- clean (10-10) surface of AlN, surface Al atom (bonded to 3 N, and to N of the adsorbate; level with the adsorbate-free surface's top heavy atom; one of 2 alike) beside reacted HfCp(NMe2)3 (split into C9H17HfN2 (on Al and N) and C2H6N (on Al)), coverage 0.59 × 10¹⁴ cm⁻²: HSE06 ΔSCF on r²SCAN+rVV10 geometries (remark: its lab check passed, but had no case like this; its calibration, in a metal, may not carry over; other products may be lower) BE(Al 2p3/2) relative to E_vac of the surface prior to adsorption (single-line experimental calibration) 78.04 eV
- bare, unpassivated amorphous Al2O3, surface Al atom (bonded to 3 O, and to F of the adsorbate; 0.2 Å below the adsorbate-free surface's top heavy atom) beside reacted WF6 (split into F5W (on Al and O) and F (on Al)), coverage 0.90 × 10¹⁴ cm⁻²: PBEsol ΔSCF on r²SCAN+rVV10 geometries (remark: its lab check passed, but had no case like this; one small patch, and a learned potential made the glass; its calibration, in a metal, may not carry over; other products may be lower) BE(Al 2p3/2) relative to E_vac of the surface prior to adsorption (single-line experimental calibration) 80.27 eV
- (101) surface of α-cristobalite SiO2 with a single-silanol density of 4.9 nm⁻², Al atom (bonded to 3 N, and to O of the surface) of intact adsorbed Al(NEt2)3, coverage 0.61 × 10¹⁴ cm⁻²: PBEsol ΔSCF on r²SCAN+rVV10 geometries (remark: its lab check passed, but had no case like this; its calibration, in a metal, may not carry over; at best metastable, as a reacted form is lower) BE(Al 2p3/2) relative to E_vac of the surface prior to adsorption (single-line experimental calibration) 78.90 eV
- W(110), with half a layer of O in threefold hollows (2×1), Al atom (in C2H6Al; bonded to 2 C, and to 2 O of the surface) of the adsorbed product of the step AlMe3 → AlMe2* + Me*, coverage 0.88 per nm²: RPBE ΔSCF on r²SCAN+rVV10 geometries (remark: its lab check passed, but had no case like this; its calibration, in a metal, may not carry over; the product may have lower forms) BE(Al 2p3/2) relative to the Fermi edge with single-line experimental calibration 73.40 eV
- HfO2(001) (monoclinic, clean surface), Al atom (bonded to 3 Cl, and to 2 O of the surface) of intact adsorbed AlCl3, coverage 0.95 × 10¹⁴ cm⁻²: r²SCAN ΔSCF on r²SCAN+rVV10 geometries (remark: its lab check passed, but had no case like this; the surface is metastable, as it has a lower form; its calibration, in a metal, may not carry over; at best metastable, as a reacted form is lower) BE(Al 2p3/2) relative to E_vac of the surface prior to adsorption (single-line experimental calibration) 79.82 eV
- adsorbate-free Al(111), surface Al atom (bonded to 8 Al, and to Pt of the adsorbate; level with the adsorbate-free surface's top heavy atom) beside reacted Pt(MeCp)Me3 (split into C3H9Pt (on Al) and C6H7 (on Al)), coverage 0.91 × 10¹⁴ cm⁻²: r²SCAN ΔSCF on r²SCAN+rVV10 geometries (remark: its lab check passed, but had no case like this; other products may be lower) BE(Al 2p3/2) relative to the Fermi edge with single-line experimental calibration 72.79 eV, E_B(Al 2p3/2) − E_B(substrate Al 2p3/2) 0.14 eV, initial-state contribution to the Al 2p3/2 core-level shift relative to the substrate peak 0.18 eV, relaxation contribution to the Al 2p3/2 chemical shift with respect to the substrate peak -0.04 eV